DFT results

Within scalar-relativistic CCSD(T), an isolated system of one neutral xenon atom and one neutral lanthanum atom (lowest electronic state found, relative to the separated-atom limit) (remark: not checked against measurements) is found to have an interaction energy ΔE_int at 1.8 Å of 25.83 eV, an interaction energy ΔE_int at 2 Å of 13.48 eV, an interaction energy ΔE_int at 2.2 Å of 7.050 eV, an interaction energy ΔE_int at 2.4 Å of 3.690 eV, an interaction energy ΔE_int at 2.6 Å of 1.838 eV and an interaction energy ΔE_int at 2.8 Å of 0.893 eV.

an isolated pair of neutral Zr and Cs atoms (lowest electronic state found, relative to the separate atoms) was studied in scalar-relativistic ωB97M-V (remark: not checked against measurements), where its interaction energy ΔE_int at 1.4 Å equals 64.30 eV, its interaction energy ΔE_int at 1.5 Å equals 44.51 eV, its interaction energy ΔE_int at 1.6 Å equals 30.97 eV, its interaction energy ΔE_int at 1.8 Å equals 14.70 eV, its interaction energy ΔE_int at 2 Å equals 6.713 eV and its interaction energy ΔE_int at 2.2 Å equals 2.856 eV.

Within scalar-relativistic Hartree-Fock, an isolated system of one neutral molybdenum atom and one neutral iridium atom (lowest electronic state found, relative to the separated-atom limit) (remark: not checked against measurements) is found to have an interaction energy ΔE_int at 0.35 Å of 10807.1 eV, an interaction energy ΔE_int at 0.4 Å of 7416.5 eV, an interaction energy ΔE_int at 0.45 Å of 5167.3 eV, an interaction energy ΔE_int at 0.5 Å of 3653.0 eV, an interaction energy ΔE_int at 0.6 Å of 1968.3 eV and an interaction energy ΔE_int at 0.7 Å of 1135.5 eV.

Within scalar-relativistic MP2, an isolated system of one neutral gold atom and one neutral mercury atom (lowest electronic state found, relative to the separated-atom limit) (remark: not checked against measurements) is found to have an interaction energy ΔE_int at 2.6 Å of -0.610 eV.

an isolated system of one neutral beryllium atom and one neutral molybdenum atom (lowest electronic state found, relative to the separated-atom limit) was studied in scalar-relativistic ωB97M-V (remark: not checked against measurements), where its interaction energy ΔE_int at 0.1 Å equals 11418.0 eV, its interaction energy ΔE_int at 0.125 Å equals 7864.6 eV, its interaction energy ΔE_int at 0.15 Å equals 5683.7 eV, its interaction energy ΔE_int at 0.2 Å equals 3319.5 eV, its interaction energy ΔE_int at 0.25 Å equals 2157.6 eV and its interaction energy ΔE_int at 0.3 Å equals 1472.0 eV.

an isolated system of one neutral barium atom and one neutral platinum atom (lowest electronic state found, relative to the separated-atom limit) was studied in scalar-relativistic CCSD(T) (remark: not checked against measurements), where its interaction energy ΔE_int at 1.1 Å equals 214.7 eV.

Within scalar-relativistic r²SCAN, an isolated system of one neutral hydrogen atom and one neutral barium atom (lowest electronic state found, relative to the separated-atom limit) (remark: not checked against measurements) is found to have an interaction energy ΔE_int at 1.2 Å of 6.014 eV, an interaction energy ΔE_int at 1.3 Å of 3.446 eV, an interaction energy ΔE_int at 1.4 Å of 1.625 eV, an interaction energy ΔE_int at 1.5 Å of 0.315 eV, an interaction energy ΔE_int at 1.6 Å of -0.633 eV and an interaction energy ΔE_int at 1.8 Å of -1.795 eV.

Within scalar-relativistic Hartree-Fock, an isolated system of one neutral indium atom and one neutral iridium atom (lowest electronic state found, relative to the separated-atom limit) (remark: not checked against measurements) is found to have an interaction energy ΔE_int at 0.4 Å of 8303.1 eV, an interaction energy ΔE_int at 0.45 Å of 5759.3 eV, an interaction energy ΔE_int at 0.5 Å of 4124.5 eV, an interaction energy ΔE_int at 0.6 Å of 2268.8 eV, an interaction energy ΔE_int at 0.7 Å of 1303.0 eV and an interaction energy ΔE_int at 0.8 Å of 765.9 eV.